According to r2SCAN ΔSCF on r2SCAN+rVV10 geometries, an N atom (bonded to N) of intact adsorbed N2 on pristine monoclinic HfO2(001) (at a coverage of 0.95/nm²) (remark: its lab check passed, but had no case like this; the surface is metastable, as it has a lower form; less sure, as electrons probably drifted into a level that the hole pulls down) has a N 1s BE (vs. E_vac of the adsorbate-free surface, one-point calibration to experiment) of 407.81 eV.
At the PBEsol on rescaled r2SCAN geometries level, the substitutional Co-Ti pair (both on Cu sites) in cubic copper (space group No. 225) (supercell of 108 sites, pair distance 4.39 Å, ideal sites 4.37 Å apart, 2 shared host neighbours) (remark: the same calculation in r2SCAN missed its lab check on indium's pairs in Cu and Ag) shows a binding energy (positive for attraction) of 0.057 eV.
According to ωB97M-V//PBE0-D3(BJ), the gas-phase reaction MoCl4(NCMe)2 + H2 → MoHCl3(NCMe)2 + HCl (NCMe: acetonitrile) (remark: not checked against measurements) has a reaction free energy at 700 K and 1 bar of 65 kJ/mol.
At the optB86b-vdW on r2SCAN geometries level, vacancy-assisted Os migration in trigonal Ni2Al3 (space group No. 164) (substitutional on the Ni site, paired with V_Ni) (remark: not checked against measurements) shows a vacancy–solute binding energy, positive for attraction of 0.10 eV.
At the GGA-PBEsol level, interstitial W diffusion in zircon (ZrSiO4) (path: the lowest for long-range travel along one line, charge +2) (remark: a change of spin could lower the barrier; the supercell may bias an open shell's anisotropy; not checked against measurements) shows a lowest principal value of the migration dipole tensor, P_saddle − ⟨P_ground⟩ with the ground state averaged over its orientations (positive when it dilates the lattice) of -4.5 eV, a middle principal value of the elastic dipole difference between the transition state and the orientational average of the ground state, positive for expansion of 4.1 eV and a highest principal value of the activation elastic dipole tensor (saddle point minus orientation-averaged ground state, positive for expansion) of 9.0 eV.
At the r2SCAN molecular dynamics level, the recoil ejection of Si from the surface of α-cristobalite SiO2(101) with 4.9 F per nm², then modified (O replaced by 2 F: 0.6 per nm²) (kick along the outward normal to the Si atom and not to its ligands, which has 2 Si-O and 2 Si-F bonds to the surface or its ligands and lies 1.00 Å below the highest atom, 1.63 nm² cell at 0 K, one trajectory after a recoil of 20.26 eV, the departing fragment being the kicked atoms with any ligands that hung on them, less any that have broken away) shows a magnetization inside the outgoing fragment's atomic spheres at 11.41 fs of 0.28 μ_B, a magnetization inside the outgoing fragment's atomic spheres at 25.78 fs of 0.30 μ_B, a magnetization inside the outgoing fragment's atomic spheres at 42.79 fs of 0.33 μ_B, a magnetization inside the outgoing fragment's atomic spheres at 61.05 fs of 0.34 μ_B and a magnetization inside the outgoing fragment's atomic spheres at 80.34 fs of 0.00 μ_B.
According to PBEsol on HSE06 geometries, W on the Hf site adjacent to N on the O site in HZO (space group No. 7) (polar orthorhombic phase, Hf and Zr in alternate (001) planes, charge 0, spin 1/2, on the O site with 2 Hf and 1 Zr at a mean 2.11 Å, about C1 symmetry, nucleus: N with 1 W at 1.77 Å, 1 Hf at 2.26 Å and 1 Zr at 2.33 Å, part of the defect, 1.77 Å from the atom with the most spin) has a ¹⁴N isotropic hyperfine coupling constant of -2.55 MHz, a dipolar hyperfine coupling T of ¹⁴N (A∥ = A_iso + 2T) of 1.10 MHz, a CQ(¹⁴N) of -1.88 MHz and a spin-up minus spin-down electron count in the atom's Voronoi cell of -0.025 electrons.
According to r²SCAN, B substituting for Si at the coincidence interface of Si-terminated CoSi2(111) with bcc Ta(110) (one solute atom per 1.22 nm², matched at 5:8 surface cells, rotated by 24.7°, Ta strained by 0.5% and -1.5%) (remark: this method missed its lab check; an idealized interface, with no sites tried inside the Ta; the conductor would break within itself first) has a Rice-Wang change in work of separation per solute atom, solute on the Ta fracture surface (negative if embrittling) of 0.88 eV and a change in work of separation per unit area (solute on the Ta fracture surface) of 0.12 J/m^2.
According to r2SCAN with semicore states, an O atom (bonded to 1 Ga and 3 Zn at 1.84 to 2.37 Å) in amorphous oxide of Ga and Zn in the atomic ratio 1:5 (quenched sample no. 3, free of defects) (remark: such values missed their lab check; a learned potential made the glass) has a NQCC C_Q for ¹⁷O of 3.25 MHz.
At the r²SCAN level, interstitial S diffusion in alpha-beryllium oxide (path: the lowest for long-range travel along one line, charge +2) (remark: not checked against measurements) shows a migration energy of 0.71 eV.
At the r2SCAN+rVV10 level, a Br atom (bonded to Ge of the surface; one of 2 alike) of reacted Br2 (split into 2 × Br (on Ge)) on clean (100) surface of germanium with p(2×2) ordering of buckled dimers (at a coverage of 0.78/nm²) (remark: other products may be lower) shows a Br–Ge(surf) bond length of 2.34 Å and a vertical position with respect to the top non-H surface atom prior to adsorption of 1.7 Å.
At the RPBE at r2SCAN's lattice level, P on the Si site adjacent to La on the Hf site in tetragonal hafnium silicate (space group No. 141) (charge -2, C1 symmetry, atom: the defect's P, with 3 O and 1 Si as neighbours) shows an Einstein frequency along the stiffest axis (all other atoms fixed) of 725 cm⁻¹.